DFT results

Formula  Symmetry  Method  Theoretical Eg [eV]
orthorhombic Pb₃SnSTeSe₂  #25  HSE  0.71